- orthorhombic Ca$_2$RuO$_4$ (space group Cmce), at p = 8 GPa: r²SCAN magnetization M 0.29 μ_B/atom
- orthorhombic ordered Sn$_{0.25}$Ge$_{0.125}$Si$_{0.625}$ (space group Imm2): HSE E − E(Amm2 ordering) 11.80 meV per atom
- orthorhombic HfZrMo$_2$Si$_2$ (space group Pmn2$_1$): GGA-PBEsol density of states N(E) averaged over approximately E$_F$ ± 0.4 eV 0.463 states/eV per atom, Voigt–Reuss–Hill shear modulus 107.5 GPa, Young's modulus E in the Hill approximation 272.6 GPa, ν (Hill average) 0.268, polycrystalline longitudinal elastic wave velocity v$_l$ 6.216 km s⁻¹, S-wave velocity of the polycrystalline material 3.501 km s⁻¹
- Pt3Se2 (space group R32): optB86b-vdW density of states N(E) averaged over approximately E$_F$ ± 0.2 eV 0.384 states/eV per atom